First-principles data

VSi2 on CdS(0001) by r2SCAN with HSE06 band edges (remark: this method failed a lab check: a barrier's change between two contacts on one III–V crystal; this method failed a lab check: a barrier's change between two nitrides or other such compounds on Si or Ge) -> n-type barrier height -0.15 eV, p-type barrier height 2.31 eV